DFT results

formula & symmetry & functional & calculated minimum vertical gap between the valence and conduction bands [eV] & calculated electronic band gap E$_g$ with SOC included [eV] & lab value \\
\hline
HfSe3 & P21/m & hybrid DFT (HSE06) & 1.30 & 0.81 & optical gap 1.02 eV (ZrSe3 type, diffuse reflectance spectroscopy) \\